Computed values

With r2SCAN+SOC, we obtain for the (110) surface plane of cubic CuHfInPt (F-43m) (t_film = 9.1 Å) a WF of 4.33 eV.
Calculations on the (001) surface plane of orthorhombic Cr4Ni (Fmmm) (t_film = 9.9 Å) with r2SCAN yield a WF of 4.96 eV.
Calculations on the (110) surface plane of tetragonal CuPtZr4 (P4/mmm) (t_film = 7.0 Å) with r2SCAN+SOC yield a WF of 3.77 eV.
With vdW-DF3-opt2, we obtain for the (010) surface of Ba3MgGe2 (Ibam) (23.0 Å film) a WF of 2.35 eV.
With HSE06, we obtain for the (100) surface plane of tetragonal CaCuGa2Pt (P4/nmm) (t_film = 6.4 Å) (remark: doubtful) a WF of 3.88 eV.
Calculations on the (001) surface plane of monoclinic Cr2NiS4 (C2/m) (t_film = 5.1 Å) with PBEsol yield a WF of 5.36 eV.
Calculations on the (11-20) surface plane of hexagonal BiKPb (P6_3mc) (t_film = 9.3 Å) with HSE03 yield a WF of 2.26 eV.
With r2SCAN+D3(BJ)-ATM, we obtain for the (110) surface plane of tetragonal ordered Ta0.375Nb0.625 (P4/mmm) (t_film = 6.9 Å) a WF of 4.69 eV.